First-principles data

| Compound | Symmetry | Case | Functional | Remark | Result | lab value |
|---|---|---|---|---|---|---|
| monoclinic BaSrBi2S5 | Cm | applied [100]–[010] shear of +3.6% | r2SCAN meta-GGA | without LO-TO splitting | top optical phonon 278 cm-1 | - |
| monoclinic HfZrPtS6 | Cm | - | HSE06 hybrid DFT | - | computed band gap 1.88 eV | - |
| cubic Fr2KScI6 | Fm-3m | - | r2SCAN meta-GGA | - | density 4.444 g/cm³; mean distance to the nearest neighbour 3.235 Å; lattice constant a 12.45 Å; mean distance from the Sc site to its 6 nearest neighbours 2.885 Å | - |
| hexagonal Mg7In | P-6m2 | - | HSE06 hybrid DFT | - | computed band gap 0.00 eV | - |
| orthorhombic Cd3Cu | Pmm2 | with the lattice vectors of Ag3Cu | DFT (PBEsol) | - | electron-phonon coupling constant λ 0.197; electrons' mean free path at 300 K 30.50 nm | - |
| CuAu-ordered CuAlSe2 | P-4m2 | +0.8% uniaxial strain along [110] | PET-MAD-S 1.6+D3(BJ) (machine-learned potential) | - | lowest optical phonon at the zone centre (negative if imaginary) 70.10 cm⁻¹ | - |
| Sn2PbO6 | Cm | - | r2SCAN meta-GGA | - | volume 13.4 Å³/atom | - |
| TiCoNiAl | Pmmm | - | EAM (force field) | - | volume 13.9 Å³/atom | - |
| Fe5S4 | I4/m | - | PET-OMat-S (machine-learned potential) | doubtful: it relaxed to a cell whose proportions differ from the given one's by over 8% | energy of formation -0.31 eV/atom | - |
| tetragonal Ba2GaO3Cl | P4/nmm | - | DFT (PBEsol) | - | computed smallest direct gap 2.247 eV | - |
| hexagonal SrPd2Al3 | P6/mmm | with the lattice vectors of SrCu2Al3 | DFT (PBEsol) | - | density of states within about 0.2 eV of the Fermi level 0.608 states/eV per atom | - |
| Ti2Ge | P-62m | - | vdW-DF2 | - | density of states within about 0.2 eV of the Fermi level 0.712 states/eV per atom | - |
| tetragonal Li4TiS4 | I-42m | - | PBEsol+SOC | - | volume 20.0 Å³/atom | - |
| monoclinic Cs2CaCd2Te4 | C2/m | - | PBEsol+D3 | doubtful: it includes the strain energy of another functional's geometry | energy of formation -1.04 eV/atom | - |
| cubic AlP | - | applied [110]–[001] shear of +3% | r2SCAN+D3(BJ)-ATM | without LO-TO splitting | top optical phonon 448 cm-1 | unstrained AlP (zincblende, F-43m): zone-centre TO phonon = 54.5 meV |
| monoclinic In2Al2N3P | Cm | +1.5% [001] uniaxial strain | HSE06 hybrid DFT | - | computed smallest direct gap 0.481 eV; energy relative to the unstrained cell 1.850 meV/atom; uniaxial stress, positive in tension 2.718 GPa | - |
| monoclinic SrCaYAgSe4 | P2/m | +1.6% biaxial strain parallel to (001), zero out-of-plane strain | DFT (PBEsol) | - | energy relative to the unstrained cell 5.138 meV/atom; mean in-plane stress, positive in tension 1.967 GPa | - |
| orthorhombic PdPtSi2 | Pmc2_1 | with the lattice vectors of CoPtSi2 | DFT (PBEsol) | - | electron-phonon coupling constant λ 0.318; electrons' mean free path at 300 K 10.52 nm | - |
| rhombohedral Sr2LaBiO6 | R-3 | - | DFT (PBEsol) | - | elastic Debye temperature 364.1 K | - |
| orthorhombic Hg3ZnTe4 | Amm2 | at 1 gigapascals | r2SCAN meta-GGA | - | lattice constant a 4.523 Å; lattice constant b 9.081 Å; lattice constant c 12.83 Å; density 7.418 g/cm³; mean distance to the nearest neighbour 2.733 Å; shortest distance from Hg to its first shell of neighbours 2.796 Å | - |
| Pb2SiGe2C | P3m1 | - | DFT-LDA | - | volume 22.1 Å³/atom | - |
| L11 PdPt | - | - | r2SCAN+D3(BJ)-ATM | - | computed band gap 0.00 eV | - |
| rhombohedral ZrRuSi2 | R-3m | - | HSE06 hybrid DFT | - | computed band gap 0.00 eV | - |
| NaLiRaSnSe4 | I-4 | - | PET-MAD-S 1.6 (machine-learned potential) | - | volume 29.9 Å³/atom | - |
| tetragonal BeZnPbSiAs4 | I-4 | - | r2SCAN meta-GGA | - | energy of formation -0.17 eV/atom | - |
| orthorhombic Mg2SiO4 | Cmc2_1 | - | DFT (PBEsol) | - | static permittivity 15.6 | Mg2SiO4 (olivine, Pnma): static permittivity = 6 |
| rhombohedral PbCdSe2 | R3m | - | DFT-LDA | without LO-TO splitting | top optical phonon 206 cm-1 | - |
| rhombohedral CaPdAuGa | R3m | - | DFT (PBEsol) | without LO-TO splitting | top optical phonon 199 cm-1 | - |
| Ag4Zn2Al | I4/mmm | - | DFT (PBEsol) | without LO-TO splitting | top optical phonon 273 cm-1 | - |
| MgCd3S2Se2 | R3m | - | r2SCAN meta-GGA | - | static permittivity 8.7 | - |
| monoclinic Sc4PAsBi2 | P2/m | at 1.5 gigapascals | MS-B86bl | - | density of states within about 0.2 eV of the Fermi level 0.244 states/eV per atom | - |
| Sr3PN | Cm | - | r2SCAN meta-GGA | - | volume 27.6 Å³/atom | - |